Q: What does r2SCAN with semicore states give for an O atom (bonded to 2 In and 1 Zn at 1.95 to 2.10 Å) in a-InGaZnO4 cooled at a rate of 3 × 10¹² K/s (defect-free, quenched sample 8) (remark: such values missed their lab check; a learned potential made the glass; the sign means little, as η is near 1)?
A: The ¹⁷O quadrupole coupling constant (C_Q) is 2.95 MHz.